First-principles data

Within rev-vdW-DF2, Cu(CF2C(O)CHC(CF3)O)(hfac) adsorbed on Al/Cu-terminated η2-CuAl(001) (axes b < c < a) (hfac: hexafluoroacetylacetonate) (remark: some starts fell apart, so it may be short-lived) is found to have a shortest bond from adsorbate Cu to surface Cu of 2.40 Å, a minimum bond length from adsorbed-species copper to surface aluminum of 2.45 Å, a minimum bond length from adsorbed-species oxygen to surface aluminum of 1.80 Å, a longest O-C bond length in the adsorbate of 1.35 Å, a longest C-C bond length in the adsorbate of 1.54 Å and an internal Cu-O bond length of the adsorbate of 2.16 Å.